At the transition-state theory on r²SCAN+rVV10 level, one triplet O2 molecule in MgAl2O4 (amorphous) (at one supercell's bottleneck, with a closest O–Al contact of 1.90 Å and its centre 1.03 Å from the nearest atom of the empty host) (remark: not checked against measurements; a learned potential made the glass; bonds of the glass change; the search can miss sites where the gas takes an electron or reacts; for the intact gas, which may also react with the glass; the gas reacts beyond the saddle; the barrier is only a lower bound for its path; the gas is partly an ion, which semilocal DFT favours; some of the gas's spin passes to the glass; a lower path may be missing; uncertain by an order of magnitude or more; a real film may be far more permeable) shows a decimal logarithm of the permeability P (mol m⁻¹ s⁻¹ Pa⁻¹) of that simulation cell in the dilute-gas limit at 25 °C of -69.3, a decimal logarithm of the permeability P (mol m⁻¹ s⁻¹ Pa⁻¹) of that simulation cell in the dilute-gas limit at 200 °C of -49.6 and a decimal logarithm of the permeability P (mol m⁻¹ s⁻¹ Pa⁻¹) of that simulation cell in the dilute-gas limit at 400 °C of -39.6.

According to transition-state theory on PBE0-D3(BJ) on r²SCAN+rVV10 geometries, one Kr atom in TiSi2O6 (amorphous) (remark: not checked against measurements; a learned potential made the glass; uncertain by an order of magnitude or more; a real film may be far more permeable) has a dilute-gas permeability at 25 °C (log10 of the value in mol/(m s Pa), median of 5 cells) of -49.1, a dilute-gas permeability at 200 °C (log10 of the value in mol/(m s Pa), median of 5 cells) of -36.2, a dilute-gas permeability at 400 °C (log10 of the value in mol/(m s Pa), median of 5 cells) of -29.7 and a dilute-gas permeability at 900 °C (log10 of the value in mol/(m s Pa), median of 5 cells) of -23.1.

According to transition-state theory on r²SCAN+rVV10, one CO molecule in GeSe2 (amorphous) (remark: not checked against measurements; a learned potential made the glass; uncertain by an order of magnitude or more; a real film may be far more permeable; in some cells a lower path may be missing, or one of the path's saddles is unconfirmed, so the barrier may be too low, or what the saddle joins is unconfirmed, or the top is approximate, as no saddle converged) has a dilute-gas permeability at 25 °C (log10 of the value in mol/(m s Pa), median of 5 cells) of -24.3, a dilute-gas permeability at 200 °C (log10 of the value in mol/(m s Pa), median of 5 cells) of -20.8 and a dilute-gas permeability at 400 °C (log10 of the value in mol/(m s Pa), median of 5 cells) of -19.0.

According to transition-state theory on rev-vdW-DF2 on r²SCAN+rVV10 geometries, one NO molecule in OH-containing amorphous SiO2 (OH/Si molar ratio 1/6, cell composition Si36O75H6) (remark: not checked against measurements; the glass is a bond-switching model; the search can miss sites where the gas takes an electron or reacts; uncertain by an order of magnitude or more; a real film may be far more permeable; in some cells the top is approximate, as no saddle converged, or what the saddle joins is unconfirmed) has a dilute-gas permeability at 25 °C (log10 of the value in mol/(m s Pa), median of 5 cells) of -24.9, a dilute-gas permeability at 200 °C (log10 of the value in mol/(m s Pa), median of 5 cells) of -21.3 and a dilute-gas permeability at 400 °C (log10 of the value in mol/(m s Pa), median of 5 cells) of -19.4.

According to transition-state theory on r²SCAN+rVV10, one Cl2 molecule in GeS2 (amorphous) (at one supercell's bottleneck, with a closest Cl–S contact of 2.82 Å and its centre 2.29 Å from the nearest atom of the empty host) (remark: not checked against measurements; a learned potential made the glass; for the intact gas, which may also react with the glass; uncertain by an order of magnitude or more; a real film may be far more permeable) has a decimal logarithm of the permeability P (mol m⁻¹ s⁻¹ Pa⁻¹) of that simulation cell in the dilute-gas limit at 200 °C of -27.1 and a decimal logarithm of the permeability P (mol m⁻¹ s⁻¹ Pa⁻¹) of that simulation cell in the dilute-gas limit at 400 °C of -23.7.

At the transition-state theory on r²SCAN+rVV10 level, one Kr atom in fluorosilicate glass (SiOF) with 7% F (modelled as Si36F8O68) (at one cell's bottleneck, in a ring of 10 Si and 10 O atoms, centred 1.65 Å from the nearest atom of the undisturbed glass, closest contact Kr to F 2.71 Å) (remark: not checked against measurements; the glass is a bond-switching model; uncertain by an order of magnitude or more; a real film may be far more permeable) shows a decimal logarithm of the permeability P (mol m⁻¹ s⁻¹ Pa⁻¹) of that simulation cell in the dilute-gas limit at 200 °C of -28.8, a decimal logarithm of the permeability P (mol m⁻¹ s⁻¹ Pa⁻¹) of that simulation cell in the dilute-gas limit at 400 °C of -24.5 and a decimal logarithm of the permeability P (mol m⁻¹ s⁻¹ Pa⁻¹) of that simulation cell in the dilute-gas limit at 900 °C of -20.1.

At the transition-state theory on r²SCAN+rVV10 level, one HF molecule in amorphous SiO2 of ordinary density, built by bond switching (at one cell's bottleneck, in a ring of 8 Si and 8 O atoms, centred 2.02 Å from the nearest atom of the undisturbed glass, closest contact H to O 1.50 Å) (remark: not checked against measurements; the glass is a bond-switching model; uncertain by an order of magnitude or more; a real film may be far more permeable) shows a decimal logarithm of the permeability P (mol m⁻¹ s⁻¹ Pa⁻¹) of that simulation cell in the dilute-gas limit at 200 °C of -18.1, a decimal logarithm of the permeability P (mol m⁻¹ s⁻¹ Pa⁻¹) of that simulation cell in the dilute-gas limit at 400 °C of -17.2 and a decimal logarithm of the permeability P (mol m⁻¹ s⁻¹ Pa⁻¹) of that simulation cell in the dilute-gas limit at 900 °C of -16.2.

At the transition-state theory on r²SCAN+rVV10 level, one HF molecule in amorphous As2Se3 (at one cell's bottleneck, centred 2.19 Å from the nearest atom of the undisturbed glass, closest contact H to Se 2.60 Å) (remark: not checked against measurements; a learned potential made the glass; the gas only turns or shifts at the saddle; a lower path may be missing; uncertain by an order of magnitude or more; a real film may be far more permeable) shows a decimal logarithm of the permeability P (mol m⁻¹ s⁻¹ Pa⁻¹) of that simulation cell in the dilute-gas limit at 200 °C of -14.9 and a decimal logarithm of the permeability P (mol m⁻¹ s⁻¹ Pa⁻¹) of that simulation cell in the dilute-gas limit at 400 °C of -14.6.

At the transition-state theory on r²SCAN+rVV10 level, one triplet O2 molecule in Ta2O5 (amorphous) (at one cell's bottleneck, in a ring of 6 Ta and 6 O atoms, centred 1.72 Å from the nearest atom of the undisturbed glass, closest contact O to O 2.51 Å) (remark: not checked against measurements; a learned potential made the glass; the search can miss sites where the gas takes an electron or reacts; uncertain by an order of magnitude or more; a real film may be far more permeable) shows a decimal logarithm of the permeability P (mol m⁻¹ s⁻¹ Pa⁻¹) of that simulation cell in the dilute-gas limit at 25 °C of -29.0, a decimal logarithm of the permeability P (mol m⁻¹ s⁻¹ Pa⁻¹) of that simulation cell in the dilute-gas limit at 200 °C of -24.0 and a decimal logarithm of the permeability P (mol m⁻¹ s⁻¹ Pa⁻¹) of that simulation cell in the dilute-gas limit at 400 °C of -21.4.

According to transition-state theory on r²SCAN+rVV10, one triplet O2 molecule in amorphous Si40O70 (SiOₓ, x = 1.75) (at one cell's bottleneck, in a ring of 7 Si and 6 O atoms, centred 2.34 Å from the nearest atom of the undisturbed glass, closest contact O to O 2.63 Å) (remark: not checked against measurements; the glass is a bond-switching model; the search can miss sites where the gas takes an electron or reacts; uncertain by an order of magnitude or more; a real film may be far more permeable) has a decimal logarithm of the permeability P (mol m⁻¹ s⁻¹ Pa⁻¹) of that simulation cell in the dilute-gas limit at 200 °C of -17.8, a decimal logarithm of the permeability P (mol m⁻¹ s⁻¹ Pa⁻¹) of that simulation cell in the dilute-gas limit at 400 °C of -16.9 and a decimal logarithm of the permeability P (mol m⁻¹ s⁻¹ Pa⁻¹) of that simulation cell in the dilute-gas limit at 900 °C of -15.9.

At the transition-state theory on r²SCAN+rVV10 level, one H2 molecule in Ta3N5 (amorphous) (at one cell's bottleneck, in a ring of 4 Ta and 4 N atoms, centred 1.98 Å from the nearest atom of the undisturbed glass, closest contact H to N 1.89 Å) (remark: not checked against measurements; a learned potential made the glass; for the intact gas, which may also react with the glass; uncertain by an order of magnitude or more; a real film may be far more permeable) shows a decimal logarithm of the permeability P (mol m⁻¹ s⁻¹ Pa⁻¹) of that simulation cell in the dilute-gas limit at 25 °C of -49.4, a decimal logarithm of the permeability P (mol m⁻¹ s⁻¹ Pa⁻¹) of that simulation cell in the dilute-gas limit at 200 °C of -36.2 and a decimal logarithm of the permeability P (mol m⁻¹ s⁻¹ Pa⁻¹) of that simulation cell in the dilute-gas limit at 400 °C of -29.5.

According to transition-state theory on r²SCAN+rVV10, one Ne atom in Zr2Al2O7 (amorphous) (remark: not checked against measurements; a learned potential made the glass; uncertain by an order of magnitude or more; a real film may be far more permeable; in some cells counted from a lower form of the glass) has a dilute-gas permeability at 25 °C (log10 of the value in mol/(m s Pa), median of 5 cells) of -62.7, a dilute-gas permeability at 200 °C (log10 of the value in mol/(m s Pa), median of 5 cells) of -44.8 and a dilute-gas permeability at 400 °C (log10 of the value in mol/(m s Pa), median of 5 cells) of -35.7.